{"compound": "Cu2TiAs2", "space_group": "P-3m1", "system": "on the lattice of Cu2HfAs2", "method": "SG4", "lowest optical phonon frequency at Γ (imaginary shown as negative) [cm⁻¹]": 84.98}
{"compound": "Al3PAsSb", "space_group": "#8", "method": "r²SCAN", "lowest optical phonon frequency at Γ (imaginary shown as negative) [cm⁻¹]": 54.97}
{"compound": "FrScSe2", "space_group": "R-3m", "system": "on the lattice of FrLuSe2", "method": "r²SCAN", "lowest optical phonon frequency at Γ (imaginary shown as negative) [cm⁻¹]": 45.63, "mean high-frequency relative permittivity": 5.902, "long-wavelength index of refraction (isotropic average)": 2.429, "birefringence (ne − no)": -0.242}
{"compound": "TiRhCu", "space_group": "#15", "system": "+4.5% biaxial strain in the (010) plane, other dimensions held", "method": "PBEsol", "lowest optical phonon frequency at Γ (imaginary shown as negative) [cm⁻¹]": 36.76}